Simulation summary

r2SCAN+rVV10 run on clean (10-10) face of AlN, reaction InCH3(g) → InCH3* (adsorption of a growth species), 1.23 nm² surface cell (remark: not checked against measurements) finished: adsorption energy (negative values indicate binding) = -2.19 eV
optB88-vdW//r2SCAN+rVV10 run on Mo (110), bare, reaction Si(nPr)(OMe)3 → SiC5H13O2* + CH2O* + H* (in which further bonds part too; Si(nPr)(OMe)3 = trimethoxy(propyl)silane), 1.12 nm² supercell (remark: r2SCAN+rVV10 missed its lab check on barriers) finished: ΔETS (vs. separated reactants) = -1.31 eV, maximum barrier from a local minimum on the reaction path = 0.62 eV
scalar-relativistic CCSD(T) run on Mg + Ti system (two neutral atoms in free space), lowest-energy state found, with respect to the isolated atoms (remark: not checked against measurements) finished: interaction energy at a separation of 1.6 Å = 7.873 eV, interaction energy at a separation of 1.8 Å = 4.783 eV, interaction energy at a separation of 2 Å = 2.680 eV, interaction energy at a separation of 2.2 Å = 1.510 eV, interaction energy at a separation of 2.4 Å = 0.870 eV, interaction energy at a separation of 2.6 Å = 0.541 eV
LAK on r2SCAN geometries run on amorphous In-Ga-Zn oxide (In:Ga:Zn = 1:2:1), O atom (of those within 4 Å) whose 1s level changes most at an O vacancy (charge 0) (remark: such values missed their lab check; a learned potential made the glass; some sites include a lasting rearrangement of the glass) finished: mean magnitude of the ¹⁷O quadrupolar coupling constant C_Q over 16 sites = 4.53 MHz, 16-site minimum of the magnitude of C_Q = eQV_zz/h for O-17 = 2.32 MHz, largest absolute ¹⁷O NQCC (C_Q) of 16 oxygen sites = 5.83 MHz, 1σ width of the distribution of oxygen-17 quadrupolar coupling (C_Q) magnitudes over 16 sites = 1.16 MHz, average magnitude of C_Q = e²qQ/h for ¹⁷O over the 4 sites with a bonding environment of 2 Ga and 1 Zn = 5.28 MHz, size of the quadrupole coupling C_Q of ¹⁷O (mean over the 4 sites where it's bonded to 1 In, 1 Ga and 1 Zn) = 4.36 MHz